formula & space group & functional & energy above hull [meV/atom] & cohesive energy [eV/atom] & density [g/cm³] \\
\hline
trigonal chromium selenide bromide & P3m1 & r²SCAN+rVV10 & 0.0 & 3.59 & 5.05 \\
orthorhombic C7H7N3O3 & Pmn21 & r²SCAN+rVV10 & 460 & 4.75 & 1.58 \\